Simulation summary

With DFT (PBE), we obtain for monoclinic FeNa₃O₄ in No. 4 a density of 2.58 g/cc, an energy relative to competing phases of -15 meV/atom and an E_coh of 4.02 eV/atom.
Calculations on rhombohedral Bi₆Li₃Mg₅Pr₂ in No. 160 with r2SCAN meta-GGA yield a cell volume per atom of 28.2 Å3/atom.
With G0W0 from r²SCAN, we obtain for RbScS2 in R-3m a calculated direct–fundamental quasiparticle gap difference (G₀W₀, electron–hole interaction neglected) of 0.92 eV.
Calculations on tetragonal Fe₂PV in No. 139 with r2SCAN meta-GGA yield a net spin moment of 0.00 μ_B/atom.